DFT results

HgCs<sub>2</sub>GeSe<sub>4</sub> (space group #121) / WC / direction-averaged hole mass m<sub>h</sub> (harmonic mean) 0.608 m_0
AlCdCrF<sub>6</sub> (space group #149) / DFT (r2SCAN) (remark: doubtful: two programs disagree under PBEsol) / direction-averaged hole mass m<sub>h</sub> (harmonic mean) 1.697 m_0
Li<sub>2</sub>CsAsBr<sub>6</sub> (space group #148) / DFT (LDA) / direction-averaged hole mass m<sub>h</sub> (harmonic mean) 2.171 m_0
InAl4P5 (space group R3m) / DFT-PBEsol / direction-averaged hole mass m<sub>h</sub> (harmonic mean) 0.361 m_0
SrGe<sub>2</sub>BrCl<sub>5</sub> (space group #8) / r2SCAN+rVV10 (remark: doubtful) / direction-averaged hole mass m<sub>h</sub> (harmonic mean) 1.716 m_0
Na2BaSrAs2 (space group P-4m2) / LDA (VWN) / direction-averaged hole mass m<sub>h</sub> (harmonic mean) 1.081 m_0
SbAsO<sub>4</sub> (space group #109) / DFT-PBEsol / direction-averaged hole mass m<sub>h</sub> (harmonic mean) 0.885 m_0
Mg2Cd3Se2S3 (space group Cm) / SCAN+rVV10 / direction-averaged hole mass m<sub>h</sub> (harmonic mean) 0.482 m_0
ZrRuIrAl (space group F-43m) / DFT (r2SCAN) (remark: doubtful: the gap is so narrow that the bands may be inverted) / direction-averaged hole mass m<sub>h</sub> (harmonic mean) 0.106 m_0
CaAl2O4 (space group Fd-3m) / MS0 / direction-averaged hole mass m<sub>h</sub> (harmonic mean) 2.913 m_0
Cd4 S1 Se2 Te1 (space group Pc) / HISS / direction-averaged hole mass m<sub>h</sub> (harmonic mean) 0.372 m_0 / E<sub>mix</sub> (ref. Cd<sub>4</sub>SSe<sub>3</sub> and Cd<sub>4</sub>STe<sub>3</sub>, both Pmn21) 6.170 meV/atom
Zn6S3Se2Te (space group P3m1) / r2SCAN+rVV10 / direction-averaged hole mass m<sub>h</sub> (harmonic mean) 0.325 m_0
InPt<sub>2</sub>Ti<sub>2</sub>Sb (space group #122) / vdW-DF3-opt2 / direction-averaged hole mass m<sub>h</sub> (harmonic mean) 0.787 m_0
Li5AgSb2O8 (space group P-4) / AM05 (remark: doubtful) / direction-averaged hole mass m<sub>h</sub> (harmonic mean) 4.463 m_0
Zn<sub>3</sub>CaO<sub>4</sub> (space group #38) / r2SCAN+D3(BJ) (remark: doubtful) / direction-averaged hole mass m<sub>h</sub> (harmonic mean) 0.839 m_0
PtHfSr<sub>2</sub>O<sub>6</sub> (space group #12) / optB88-vdW (remark: doubtful) / direction-averaged hole mass m<sub>h</sub> (harmonic mean) 3.190 m_0